## gas-phase reaction Sc(N(CH3)2)3 → ScH(N(CH3)2)2 + CH3NCH2
rev-vdW-DF2//PBE0-D3(BJ) results
remark: the same calculation in ωB97M-V missed its lab check on main-group barriers; the saddle lies below the separated products
activation enthalpy at 298 K (one step): 96.2 kJ/mol

## vapor-phase oxidative addition (OA) step IrCl3 + NH3 → IrH(NH2)Cl3
ωB97M-V//ωB97X-D3(BJ) results
remark: this method missed its lab check on activation energies; strong spin-orbit coupling is left out
activation enthalpy at 298 K (from separated reactants, triplet path): -5.2 kJ/mol

## gas-phase reaction HN(CH3)2 → CH3NCH2 + H2
ωB97M-V//PBE0-D3(BJ) results
remark: this method missed its lab check on main-group barriers
activation enthalpy at 298 K (one step): 427.1 kJ/mol

## the gas-phase reaction RhCl(PF3)2 + H2 → RhH(PF3)2 + HCl
ωB97M-V results
remark: not checked against measurements; the saddle lies below the separated products; oxidative addition wasn't searched
activation enthalpy at 298 K (one step, from separated reactants): 13.3 kJ/mol
Gibbs energy of activation at 298 K and 1 bar (one step, from separated reactants): 51 kJ/mol
Gibbs energy of activation at 500 K and 1 bar (one step, from separated reactants): 78 kJ/mol
Gibbs energy of activation at 700 K and 1 bar (one step, from separated reactants): 105 kJ/mol
activation entropy at 298 K and 1 bar (one step, from separated reactants): -127 J/(mol K)

## gas-phase formation of Ir(CH3O)(CO)3 and CH3CHCH2 from Ir(CH2CHCH2)(CO)3 and CH3OH by protonolysis
PW6B95-D3(BJ)//ωB97X-D3(BJ) results
remark: the same calculation in ωB97M-V missed its lab check on activation energies
activation enthalpy at 298 K (from separated reactants, singlet path): 79.4 kJ/mol

## vapor-phase ligand metathesis of ReF6 with Si2H6 giving ReHF5 and SiH3SiH2F
PBE0-D3(BJ)//ωB97X-D3(BJ) results
remark: not checked against measurements; strong spin-orbit coupling is left out
activation enthalpy at 298 K (from separated reactants, doublet path): 72.6 kJ/mol

## gas-phase reaction Sb(OEt)3 → SbH(OEt)2 + MeCHO
ωB97M-V//PBE0-D3(BJ) results
remark: not checked against measurements
activation enthalpy at 298 K (one step): 182.1 kJ/mol
Gibbs energy of activation at 298 K and 1 bar (one step): 188 kJ/mol
Gibbs energy of activation at 500 K and 1 bar (one step): 190 kJ/mol
Gibbs energy of activation at 700 K and 1 bar (one step): 192 kJ/mol

## gas-phase reaction GeMe3(NHiPr) → GeHMe3 + HN=CMe2
r2SCAN-D4//PBE0-D3(BJ) results
remark: not checked against measurements
activation enthalpy at 298 K (one step): 273.7 kJ/mol